[DFT-r2SCAN] trigonal EuMgZnAs2 (space group P3m1): net magnetization = 1.40 Bohr magnetons per atom
[DFT-r2SCAN] Ba2Cu3AmO6 (space group P4/mmm): net magnetization = 0.00 Bohr magnetons per atom
[r²SCAN+U] pyrochlore Mn2Sb2O7: net magnetization = 0.00 Bohr magnetons per atom
[r²SCAN+U] tetragonal LiFeF6 (space group P42nm): net magnetization = 0.38 Bohr magnetons per atom
[DFT-r2SCAN] orthorhombic ZrCo6Zn5 (space group Cmmm): net magnetization = 0.00 Bohr magnetons per atom
[r²SCAN+U+rVV10] monoclinic HgMnBr3 (space group C2/m): net magnetization = 0.00 Bohr magnetons per atom
[DFT-r2SCAN] tetragonal Ni2Pt9Ag (space group P4/mmm): net magnetization = 0.00 Bohr magnetons per atom
[r²SCAN+rVV10] Rb3Y2PuTe6 (space group C2/m): net magnetization = 0.00 Bohr magnetons per atom
[r²SCAN+rVV10] monoclinic CuMnTe4 (space group P2/m): net magnetization = 0.63 Bohr magnetons per atom
[DFT-r2SCAN] rhombohedral Ag3MnSc3Se8 (space group R-3m): net magnetization = 0.00 Bohr magnetons per atom
[DFT-r2SCAN] tetragonal LaSc5In4 (space group P4/mmm): net magnetization = 0.01 Bohr magnetons per atom
[DFT-r2SCAN] orthorhombic Sr2Co5B4 (space group Fmmm): net magnetization = 0.04 Bohr magnetons per atom
[r²SCAN+U] orthorhombic NaVF3 (space group Pnma): net magnetization = 0.00 Bohr magnetons per atom
[r²SCAN+U] orthorhombic CsMnGaF6 (space group Imma): net magnetization = 0.00 Bohr magnetons per atom
[r²SCAN+U] monoclinic Mn4O7F (space group Pc): net magnetization = 1.08 Bohr magnetons per atom
[r²SCAN+U+rVV10] CsCeCo2Cl8 (space group R-3): net magnetization = 0.58 Bohr magnetons per atom
[DFT-r2SCAN] tetragonal Co2Ni9Ga (space group P4/mmm): net magnetization = 0.81 Bohr magnetons per atom
[DFT-r2SCAN] hexagonal LaCo3Zn2 (space group P6/mmm): net magnetization = 0.69 Bohr magnetons per atom
[r²SCAN+rVV10] trigonal SrMn2Sb2 (space group P-3m1): net magnetization = 0.00 Bohr magnetons per atom
[r²SCAN+U] CsCrF6 (space group R-3m): net magnetization = 0.12 Bohr magnetons per atom
[DFT-r2SCAN] monoclinic KCrGeS3 (space group P21/m): net magnetization = 0.50 Bohr magnetons per atom
[DFT-r2SCAN] KLi4Cu3F12 (space group Im-3): net magnetization = 0.10 Bohr magnetons per atom
[r²SCAN+rVV10] monoclinic K2PaCl4F2 (space group C2/m): net magnetization = 0.11 Bohr magnetons per atom
[r²SCAN+U] monoclinic Ba2MnV2O8(OH) (space group P21/m): net magnetization = 0.27 Bohr magnetons per atom
[r²SCAN+U] trigonal FeAmTeO6 (space group P-31c): net magnetization = 0.11 Bohr magnetons per atom
[DFT-r2SCAN] V6ZnAl5 (space group Immm): net magnetization = 0.00 Bohr magnetons per atom
[DFT-r2SCAN] orthorhombic Sr6MgGa2 (space group Immm): net magnetization = 0.12 Bohr magnetons per atom
[DFT-r2SCAN] tetragonal MnPd14Sb (space group P4/mmm): net magnetization = 0.00 Bohr magnetons per atom
[DFT-r2SCAN] tetragonal Y2CoIn8 (space group P4/mmm): net magnetization = 0.00 Bohr magnetons per atom
[DFT-r2SCAN] tetragonal Fe4Au (space group I4/m): net magnetization = 2.29 Bohr magnetons per atom
[DFT-r2SCAN] triclinic Nb18P3O50 (space group P1): net magnetization = 0.01 Bohr magnetons per atom
[r²SCAN+U] orthorhombic CsFeO2 (space group Pbca): net magnetization = 0.00 Bohr magnetons per atom